First-principles data

InPtEr in P-62m by DFT (r2SCAN) (remark: 4f levels left out) => computed band gap 0.00 eV
AlNiPd2 in I4/mmm by DFT (r2SCAN) => computed band gap 0.00 eV
Y4Ge3S12 in R3c by hybrid DFT (HSE06) => computed band gap 2.95 eV
SnPd2Mg3 in Cmmm by DFT (r2SCAN) => computed band gap 0.00 eV
Fe17Gd2N3 in R-3m by DFT (r2SCAN) => computed band gap 0.00 eV
Sr3GeSe4 in Pmn2_1 by hybrid DFT (HSE06) => computed band gap 2.51 eV
C14H21NO in P2_1 by hybrid DFT (HSE06) => computed band gap 3.82 eV
TiNpBaO6 in P-31c by hybrid DFT (HSE06) => computed band gap 3.51 eV